Calculated properties

BaCaMgTe3 (space group Cmcm), neutral Te vacancy (6-fold site), 36-atom cell by GW (G0W0 from PBEsol) → calculated maximum gap around the Fermi energy 1.824 eV, calculated E_gap (HOMO-LUMO) 1.824 eV
In8Te2Se3S3, neutral In antisite on the Se site (site 2 of 3) in a sheet, 32-atom cell, μ_i = μ_i(pure element) by DFT-r2SCAN → E_form 2.78 eV
VMoIr6 (space group P-6m2) by DFT (LDA) → DOS near E_F (about ±0.4 eV) 0.545 states/eV per atom
Ga5N2As2Sb (space group R3m, no. 160) by r²SCAN0 → calculated E_gap (HOMO-LUMO) 0.135 eV
V2PtSi2 (space group P4/mbm, no. 127) by DFT-r2SCAN → a 6.195 angstrom, length of lattice vector c 3.484 angstrom, density ρ 8.773 g cm⁻³, average nearest-neighbor distance 2.398 angstrom, minimum interatomic distance 2.301 angstrom
TiGa2F8 (space group C2/m, no. 12) by DFT-PBEsol (remark: doubtful) → electron effective mass m* 2.85 m₀
Ca2Pt3InAl4 (space group P-4m2, no. 115) by DFT-PBEsol → B_0 100 GPa
Ti4Nb4Zn (space group I4/mmm, no. 139), neutral Nb antisite on the Ti site, 27 atoms per supercell by r²SCAN+D3(BJ) → DOS near E_F (about ±0.4 eV) 1.133 states/eV per atom
cubic niobium-tin, Cr replacing Nb, site fraction 1/24 by DFT-PBEsol → a 5.239 angstrom, average bond length at the dopant site (14 nearest neighbors) 3.024 angstrom, atomic volume change ΔΩ/Ω_0 -0.952 %
NbNi (space group P4/mmm), (101) surface, 13.2 Å film by HSE12s (remark: doubtful: it includes the strain energy of another functional's geometry) → surface energy 2.39 J/m2
Co3Ga2Ge (space group Cmmm) by HISS → DOS near E_F (about ±0.4 eV) 0.265 states/eV per atom, near-E_F spin polarization -23.21 %, maximum local spin moment 1.141 μB
ScRu2CoGa4 (space group R-3m, no. 166) by PET-OMat-S (machine-learned potential) → enthalpy of formation -0.36 eV per atom